Ge3N8Si3 (space group R3, no. 146), Bi_Ge, 1 in 6 by mBJ => net μ_spin per cell 1 μ_B, maximum spin magnetic moment on a single atom 0.265 μ_B
Al3Ga2In2N7 (space group Cm, no. 8), B_Al (site 3 of 3), 1 in 6 by r2SCAN+D3(BJ)-ATM => substitutional energy 2.9 eV
Al2PdPt8 (space group C2/m, no. 12) by HSE06 => density of states within about 0.4 eV of the Fermi energy 0.504 states/eV per atom
NbAu (space group Cmme) by PBEsol => isotropic aggregate VS 1.604 km s⁻¹, Debye temperature from elastic constants 209.9 K
Si2Sn3 (space group Imma, no. 74) by optB86b-vdW => density of states within about 0.4 eV of the Fermi energy 0.124 states/eV per atom
Cr2O8Rb2Sr (space group R-3m, no. 166) by PET-OMAD-S (machine-learned potential) => elastic constant C44 15.11 GPa, highest Γ-point phonon frequency of the simulation cell 955.8 1/cm, νH 0.341, aggregate compressional wave velocity VP 3.676 km s⁻¹, isotropic aggregate VS 1.807 km s⁻¹, Debye temperature from elastic constants 241.1 K
orthorhombic neptunium(001) slab, 3.5 Å film by r2SCAN+SOC => theoretical bandgap energy 0.0 eV [lab value: bulk Np (Pnma): band gap 0 eV (a metal, no gap)]
Ca8Sb6Sr (space group R-3, no. 148) by HSE06 => theoretical widest gap in the density of states around EF 1.577 eV, theoretical ε(lowest unoccupied) − ε(highest occupied) 1.577 eV